Calculated properties

Compound, Symmetry, Method, Formation enthalpy [eV atom⁻¹]
ZrW9, "P-6m2, #187", AM05, 0.53